DFT results

* hydroxylated wurtzite ZnO(0001) with a bridging OH density of 5.6 × 10¹⁴ cm⁻², surface Zn atom (bonded to 4 O; 1.3 Å below the adsorbate-free surface's top heavy atom; one of 3 alike) beside reacted ZnEt2 (split into C2H5Zn (on O) and C2H5 (on Zn)), at a coverage of 0.92/nm²: r2SCAN ΔSCF on r2SCAN+rVV10 geometries (remark: its lab check passed, but had no case like this; the slab has an unscreened polarization field; the slab's own field lowers the top's lines by roughly 0.2 eV against the substrate's; other products may be lower) XPS chemical shift of Zn 2p3/2 from the substrate component 0.61 eV, Zn 2p3/2 core-level shift excluding final-state screening, relative to the same line of the substrate 0.40 eV